First-principles data

GeN4Sn2 (010) surface in P2_1/m, monoclinic, t_film = 6.6 Å by GGA-PBEsol -> ionization potential 5.88 eV
ZrSSe in P3m1, sheet, 2 layers by DFT-LDA (remark: doubtful) -> ionization potential 5.91 eV
MgO2Zn (100) surface in C2/m, monoclinic, t_film = 19.3 Å by AM05 -> ionization potential 4.90 eV
thortveitite-type cadmium pyrovanadate (110) surface, t_film = 5.5 Å by vdW-DF -> ionization potential 7.24 eV